orthorhombic Ca4Co3NiO4 (Fmmm) by MACE-MPA-0 (machine-learned potential) → bulk modulus B 80 GPa